| Crystal | Space group | Case | Functional | Result |
|---|---|---|---|---|
| pyrochlore Lu2V2O7(331) | - | terminated by O over O, 2 Lu (out of Lu3VO4) and O and, on the other side, terminated by LuVO4 (out of Lu3VO4) over 2 O | DFT (r2SCAN) | surface energy averaged over both terminations 1.11 J m-2; isotropic part of the mean tensile surface stress 1.6 N/m |
| Cu2CdSnTeSe3 | Cm | (110) surface, ending in half a plane of Te over Cu and, on the other side, ending in half a plane of Te over Cd | r2SCAN+rVV10 | surface energy averaged over both terminations 0.63 J m-2; isotropic part of the mean tensile surface stress 0.6 N/m |
| Bi4As3S(10-1) | Pm, monoclinic | terminated by 2 Bi over 2 As and, on the other side, terminated by AsS over 2 Bi | r2SCAN+rVV10 | surface energy averaged over both terminations 0.43 J m-2; isotropic part of the mean tensile surface stress 0.9 N/m |
| sillimanite-type LiZn(SO4)F(101) | - | terminated by O (out of SOF) over 2 O, ZnO, S2O (out of S2O2) and ZnO and, on the other side, terminated by O (out of S2O2) over SF (out of SOF) and O | DFT (r2SCAN) | surface energy averaged over both terminations 0.57 J m-2; filled surface-state level above Ev 0.86 eV; surface LUMO depth below the bulk conduction band minimum 0.32 eV; isotropic part of the mean tensile surface stress 1.1 N/m |